- bare W(110) surface versus a methylated amorphous SiO2 surface used to model SiOCH, with 2.8 Si-CH3 and 1.4 OH per nm², initial uptake of bis(ethylcyclopentadienyl)ruthenium after the inhibitor (dimethylamino)trimethylsilane (100 Pa; a layer with a one-molecule gap in each cell wherever it stays, which leaves SiOCH with none), precursor at 10 Pa: transition-state theory on r2SCAN+rVV10 (no better than guessing on published processes) (remark: this method missed its lab check on sticking probabilities; first steps on ideal surfaces, not a film's selectivity; one patch of a glass that a learned potential made; the limits are for a further step that takes 1 s or no time; the slab may have a lower form; this approach missed its lab check on selectivity; uptake on SiOCH may be too high; uptake on W(110) may be too high) log10 uptake-rate ratio, W(110) over SiOCH, at 150 °C (lower bound) 18.8, upper limit of log10 of the uptake rate on W(110) over that on SiOCH at 150 °C 22.8